Simulation summary

Task: estimate the DFT (r2SCAN) result for Mg3Ga2O4 (space group R-3m).
Answer: volumetric mass density 4.26 g/cm³, energy relative to competing phases 188 meV/atom, cohesive energy (E_coh) 4.66 eV atom⁻¹ and density of states at the Fermi energy 0.12 per eV per atom